Computed values

| Compound | Space group | Case | Method | Vacuum work function [eV] |
|---|---|---|---|---|
| PtCuAl₄ | I422, No. 97 | (100) facet, 12.2 Å film | GGA-PBE | 4.27 |